Calculations on the recoil ejection of CH from the surface of 4H-SiC(000-1), with one H on each top C atom (CH recoiling as a unit along the outward normal, bound to the surface by 3 C–Si bonds, its C initially 1.10 Å below the uppermost atom, 0.98 nm² supercell at 0 K) with DFT (r2SCAN) (remark: Bader's method divides the host's own bonds unreliably) yield a q(C) of the kicked atom (Bader partitioning, before recoil) of -2.09 e and a mean Bader charge on the bonded Si neighbors before the kick of 2.74 e.